Computed values

We ran rMS-RPBEl on Sn substituting for Ge (next to 6 Cu and 3 Rh) in CuRhGe (P-62m) (1 in 9) (remark: doubtful: it includes the strain energy of another functional's geometry) and found that its substitution energy is 0.6 eV.
When a Te dopant on a Ca site in calcium metagermanate perovskite (Pnma, #62) (1 out of 8) is calculated with TM (remark: doubtful: it includes the strain energy of another functional's geometry), the substitution energy is 7.9 eV.
We ran WC on Zn substituting for Ag in Mg2La3Ag (P4/mmm) (1 in 4) (remark: doubtful: it includes the strain energy of another functional's geometry) and found that its substitution energy is 0.1 eV.
When a Pb dopant on a Ga site in ordered CuGaS1.5Te0.5 (C2, #5) (1 out of 8) is calculated with r2SCAN+rVV10 (remark: doubtful: it includes the strain energy of another functional's geometry), the substitution energy is 1.6 eV.